Simulation summary

Q: What does DFT-r2SCAN give for Hf6Al2O (Fm-3m)?
A: The magnetic moment is 0.0 μB/atom.

Q: What does DFT-r2SCAN give for hexagonal Ga1 Pr1 Pt4 (P-6m2, No. 187) (remark: 4f moments left out)?
A: The magnetic moment is 0.0 μB/atom.

Q: What does DFT-r2SCAN give for tetragonal Ge2 Ni9 Ti1 (P4/mmm, No. 123)?
A: The magnetic moment is 0.0 μB/atom.

Task: estimate the DFT-r2SCAN result for rhombohedral Bi2 Mg4 O9 (R-3c, No. 167).
Answer: magnetic moment 0.0 μB/atom